Simulation summary

- [Al(H$_3$SiO$_4$)(H$_2$O)$_5$]²⁺(aq) ⇌ [Al(H$_3$SiO$_4$)(OH)(H$_2$O)$_4$]⁺(aq) + H⁺(aq), ligand, in any protonation state: silicate: DLPNO-CCSD(T)/CBS//B3LYP-D4 plus ωB97M-V/SMD solvation with no outer waters and a literature proton hydration energy (remark: the same calculation in ωB97M-V/SMD missed its lab check; the method's mean absolute error on like measurements is 4.4 log units) pKa at 25 °C 1.0
- the reaction Ru(tmm)* → Ru(CH2C(CH)CH2)* + H* on Ru(0001) precovered with 11.8 O per nm², 1.02 nm² cell, tmm: trimethylenemethane: RPBE//rev-vdW-DF2 (remark: the layer rearranges into a higher form than its reference, and a lower one may exist; it binds differently on the clean surface) energy of the transition state less that on the clean surface, both relative to the gas 2.42 eV